First-principles data

Crystal	Space group	Theory	Result
NiB2O4	C2/c	r2SCAN+U	bulk elastic modulus 211 GPa
K3TaO8	I-42m	the RPA on the rivals' mixture (on r2SCAN's orbitals)	ΔE_RPA relative to the competing phase mixture 65 meV per atom